First-principles data

We ran r2SCAN shifted to the HSE06 gap on SrCeF6 (Fm-3m) and found that its static index of refraction (electronic only) is 1.39, its optical dielectric constant is 1.92, its real part of the complex refractive index at 589 nm is 1.40, its Abbe number Vd is 45, its energy at which direct absorption first reaches 1 per micrometre is 5.82 eV and its computed absorption onset relative to the band gap is 0.23 eV.

When HoAsO4 (I41/amd) is calculated with r2SCAN shifted to the HSE06 gap, the static index of refraction (electronic only) is 1.79, the optical dielectric constant is 3.21, the real part of the complex refractive index at 589 nm is 1.81, the birefringence Δn at long wavelengths is 0.092, the birefringence (λ = 589 nm) is 0.095 and the Abbe number Vd is 59.

We ran r2SCAN shifted to the HSE06 gap on AlVO4 (aluminum vanadium oxide) (P6_3mc) and found that its static index of refraction (electronic only) is 1.62, its optical dielectric constant is 2.63, its real part of the complex refractive index at 589 nm is 1.66, its birefringence Δn at long wavelengths is 0.001, its birefringence (λ = 589 nm) is 0.002 and its Abbe number Vd is 23.

When SrCaMgSbAs (Cmc21) is calculated with r2SCAN+rVV10 shifted to the HSE06 gap, the static index of refraction (electronic only) is 2.90, the optical dielectric constant is 8.40, the real part of the complex refractive index at 589 nm is 3.54, the birefringence Δn at long wavelengths is 0.046, the birefringence (λ = 589 nm) is 0.140 and the energy at which direct absorption first reaches 1 per micrometre is 1.69 eV.

When C6H10O5 (P21) is calculated with r2SCAN+rVV10 shifted to the HSE06 gap, the static index of refraction (electronic only) is 1.58, the optical dielectric constant is 2.50, the real part of the complex refractive index at 589 nm is 1.59, the birefringence Δn at long wavelengths is 0.078, the birefringence (λ = 589 nm) is 0.083 and the Abbe number Vd is 71.

Measurements on Gd2Ge2O7 (phase not stated) find a refractive index of 1.922. We ran r2SCAN shifted to the HSE06 gap on pyrochlore Gd2Ge2O7 and found that its static index of refraction (electronic only) is 2.01, its optical dielectric constant is 4.03, its real part of the complex refractive index at 589 nm is 2.04, its Abbe number Vd is 45, its energy at which direct absorption first reaches 1 per micrometre is 5.14 eV and its computed absorption onset relative to the band gap is 0.43 eV.

We ran r2SCAN+rVV10 shifted to the HSE06 gap on CsHoCoSe3 (cesium holmium cobalt selenide) (Cmcm) and found that its static index of refraction (electronic only) is 2.32, its optical dielectric constant is 5.37, its real part of the complex refractive index at 589 nm is 2.56, its birefringence Δn at long wavelengths is 0.259, its birefringence (λ = 589 nm) is 0.478 and its energy at which direct absorption first reaches 1 per micrometre is 2.30 eV.

We ran r2SCAN+rVV10 shifted to the HSE06 gap on NaYSe2 (sodium yttrium selenide) (R-3m) and found that its static index of refraction (electronic only) is 2.34, its optical dielectric constant is 5.47, its real part of the complex refractive index at 589 nm is 2.48, its birefringence Δn at long wavelengths is 0.117, its birefringence (λ = 589 nm) is 0.156 and its Abbe number Vd is 12.

When AgSbSBr2 (Cmcm) is calculated with r2SCAN+rVV10 shifted to the HSE06 gap, the static index of refraction (electronic only) is 2.75, the optical dielectric constant is 7.55, the real part of the complex refractive index at 589 nm is 3.06, the birefringence Δn at long wavelengths is 0.214, the birefringence (λ = 589 nm) is 0.140 and the energy at which direct absorption first reaches 1 per micrometre is 1.58 eV.

We ran r2SCAN+rVV10 shifted to the HSE06 gap on Fr2AgBiI6 (francium silver bismuth iodide) (Fm-3m) and found that its static index of refraction (electronic only) is 2.45, its optical dielectric constant is 6.01, its real part of the complex refractive index at 589 nm is 2.93, its energy at which direct absorption first reaches 1 per micrometre is 2.38 eV, its computed absorption onset relative to the band gap is 0.99 eV and its energy at which direct absorption first reaches 10 per micrometre is 2.49 eV.

When Ag2HgI3Br (Cm) is calculated with r2SCAN+rVV10 shifted to the HSE06 gap, the static index of refraction (electronic only) is 2.22, the optical dielectric constant is 4.93, the real part of the complex refractive index at 589 nm is 2.50, the birefringence Δn at long wavelengths is 0.139, the birefringence (λ = 589 nm) is 0.263 and the energy at which direct absorption first reaches 1 per micrometre is 2.12 eV.

We ran r2SCAN+rVV10 shifted to the HSE06 gap on Hg2PaBr4 (mercury protactinium bromide) (C2/m) and found that its static index of refraction (electronic only) is 2.21, its optical dielectric constant is 4.88, its real part of the complex refractive index at 589 nm is 2.34, its birefringence Δn at long wavelengths is 0.090, its birefringence (λ = 589 nm) is 0.204 and its energy at which direct absorption first reaches 1 per micrometre is 1.76 eV.

We ran r2SCAN shifted to the HSE06 gap on Sr2CaF6 (strontium calcium fluoride) (Immm) and found that its static index of refraction (electronic only) is 1.46, its optical dielectric constant is 2.14, its real part of the complex refractive index at 589 nm is 1.47, its birefringence Δn at long wavelengths is 0.001, its birefringence (λ = 589 nm) is 0.001 and its Abbe number Vd is 110.

We ran r2SCAN+U shifted to the HSE06 gap on Sr3Mn2PuO9 (strontium manganese plutonium oxide) (C2/m) and found that its static index of refraction (electronic only) is 2.86, its optical dielectric constant is 8.18, its birefringence Δn at long wavelengths is 1.288, its birefringence (λ = 589 nm) is 1.137, its energy at which direct absorption first reaches 1 per micrometre is 1.51 eV and its computed absorption onset relative to the band gap is 0.11 eV.

We ran r2SCAN shifted to the HSE06 gap on SrHgF6 (strontium mercury fluoride) (R-3m) and found that its static index of refraction (electronic only) is 2.36, its optical dielectric constant is 5.57, its real part of the complex refractive index at 589 nm is 3.49, its birefringence Δn at long wavelengths is 0.617, its birefringence (λ = 589 nm) is 1.294 and its energy at which direct absorption first reaches 1 per micrometre is 2.35 eV.

We ran r2SCAN shifted to the HSE06 gap on KPuP2S7 (P21/c) and found that its static index of refraction (electronic only) is 2.09, its optical dielectric constant is 4.36, its real part of the complex refractive index at 589 nm is 2.14, its birefringence Δn at long wavelengths is 0.079, its birefringence (λ = 589 nm) is 0.092 and its Abbe number Vd is 26.